Computed values

Q: What does PBEsol give for phosphorus on the oxygen site in monoclinic Ga$_2$O$_3$ (threefold-coordinated O site (two tetrahedral Ga neighbors), +1 charge state, P relaxed off-site)?
A: The minimum phosphorus–oxygen separation within the combined coordination environment of P and its starting site is 1.74 angstrom, the P–O stretching force constant for the nearest O among the neighbors of P and of its initial site is 12.7 eV/Å², the length of each of the 2 shortest P–Ga contacts, counting neighbors of P and of its unrelaxed position is 2.22 angstrom, the P–Ga stretching force constant for the 2 nearest Ga atoms among the neighbors of P and of its initial site is 12.5 eV/Å², the d(P–Ga) for the 3rd closest Ga neighboring P or its starting site is 2.24 angstrom and the P–Ga bond-stretching force constant (3rd closest Ga atom among the neighbours of P and of its original site) is 11.9 eV/Å².